DFT results

Ca4PbTe5 (No. 139) was studied in PBEsol, where its energy of formation equals -1.40 eV per atom.
Within PBEsol, YLu2Au5 (No. 38) is found to have an energy of formation of -0.80 eV per atom.
Within PBEsol, Cr3N (P6322) is found to have an energy of formation of -0.37 eV per atom.
Within WC, TiSnGe2O8 (Immm) (remark: doubtful: it includes the strain energy of another functional's geometry) is found to have an energy of formation of -1.94 eV per atom.
Within r2SCAN, FeSi-type CrGe (remark: doubtful: it includes the strain energy of another functional's geometry) is found to have an energy of formation of 0.14 eV per atom.
keatite (SiO2) was studied in LDA (remark: doubtful: it includes the strain energy of another functional's geometry), where its energy of formation equals -3.13 eV per atom. In experiments on SiO2 (cristobalite), the formation enthalpy is -909.5 kJ/mol (298 K, marked uncertain).
Within LDA, W2Co3Cu3 (No. 155) (remark: doubtful: it includes the strain energy of another functional's geometry) is found to have an energy of formation of 0.13 eV per atom.
Within r²SCAN-L, Ni6TiSi2Ge2 (Amm2) (remark: doubtful: it includes the strain energy of another functional's geometry) is found to have an energy of formation of -0.42 eV per atom.
Within r2SCAN, BaIrGa2 (No. 166) is found to have an energy of formation of -0.58 eV per atom.
Within r2SCAN, Pb6Sn2Te3SSe4 (No. 8) is found to have an energy of formation of -0.54 eV per atom.
Cd2Al8Sb2AsP5Se2 (No. 6) was studied in PBEsol, where its energy of formation equals -0.42 eV per atom.
Within r2SCAN, PdCrO4 (Cmmm) is found to have an energy of formation of -1.30 eV per atom.